tetragonal Au4Nb(101) surface (space group I4/m, tetragonal), 10.5 Å thick by PBEsol+DMFT -> largest lasting moment of a d shell in the paramagnet 0.484 μB, largest instantaneous moment of a d shell 1.893 μB, mass enhancement of the quasiparticles 1.271
orthorhombic AgCoF4(010) surface (space group Cmmm, orthorhombic), 14.5 Å thick by TASK (remark: not the ground state) -> net moment 0.7 μB per atom
monoclinic GaIn2Se3 (space group C2/m, monoclinic), Pb atom occupying a Ga lattice site (Pb(Ga)), substituted fraction x = 1/6 by r2SCAN+D3(BJ) -> substitution energy 1.1 eV
orthorhombic Al3Co (space group Cmcm, orthorhombic), neutral Al antisite on the Co site (Al(Co)), 24-atom cell, Al-rich growth conditions by PET-MAD-S 1.6 (machine-learned potential) -> defect formation energy 0.8 eV
cubic GaPdRuZn(110) surface (space group F-43m, cubic), 4.2 Å thick by DFT-r2SCAN -> mean distance to the nearest neighbour 2.563 Å, distance between the film's outermost nuclei 2.493 Å, shortest distance between two atoms 2.528 Å
orthorhombic Ag6Au5Cu(001) surface (space group Immm, orthorhombic), 6.0 Å thick by vdW-DF2 (remark: doubtful) -> density of states within about 0.2 eV of the Fermi level 0.357 states/eV per atom
monoclinic Cu2RuSc8(110) surface (space group C2/m, monoclinic), 4.5 Å thick by DFT-HSE06 -> density of states within about 0.2 eV of the Fermi level 0.769 states/eV per atom
cubic AlMoO6Sr2 (space group Fm-3m, cubic), Nb atom occupying a Mo lattice site (Nb(Mo)), substituted fraction x = 1/4 by OFR2 -> density of states within about 0.4 eV of the Fermi level 0.265 states/eV per atom, spin polarisation near the Fermi level 74.05 %, net spin moment of the cell 3 μB, largest spin moment on one atom 0.803 μB
tetragonal C2OTi6 (space group P4_2/mnm, tetragonal) by DFT-r2SCAN -> lattice constant a 4.989 Å, lattice constant c 9.232 Å, density 4.729 g/cm³, mean distance to the nearest neighbour 2.093 Å, shortest distance between two atoms 2.089 Å
monoclinic CoNaO6WY (space group P2_1, monoclinic), neutral Y antisite on the Na site (Y(Na)), simulation box of 40 atoms by DFT-PBEsol -> net spin moment of the cell 10 μB, largest spin moment on one atom 2.241 μB
trigonal Ge11Sn (space group P31m, trigonal), neutral Ge vacancy (V(Ge)) (site 5 of 5), 36-atom cell, Ge-rich growth conditions by DFT-r2SCAN -> defect formation energy 2.6 eV
tetragonal InTi8(001) surface (space group I4/mmm, tetragonal), 5.9 Å thick by HISS (remark: doubtful: it includes the strain energy of another functional's geometry) -> surface energy 1.9 J/m²
orthorhombic RuTa11 (space group Immm, orthorhombic) by DFT-PBEsol (remark: without LO-TO splitting) -> top optical phonon 184 cm⁻¹
BaSr2Mg2In2 (space group R-3m), (11-20) surface, 10.4 Å film by DFT-r2SCAN -> mean distance to the nearest neighbour 3.169 Å, distance between the film's outermost nuclei 8.401 Å, shortest distance between two atoms 2.888 Å
monoclinic CGe2La2Ru2 (space group C2/m, monoclinic), B atom occupying a C lattice site (B(C)), substituted fraction x = 1/4 by rev-vdW-DF2 -> density of states within about 0.4 eV of the Fermi level 0.501 states/eV per atom
Sn2GeSi9 (space group P1), P substituting for Sn (next to 2 Ge and 2 Si), 1 in 4 by DFT-r2SCAN -> lattice constant a 3.936 Å, lattice constant b 6.913 Å, lattice constant c 10.38 Å, mean distance from the doped site to its 4 nearest neighbours 2.396 Å, change in volume per atom -2.912 %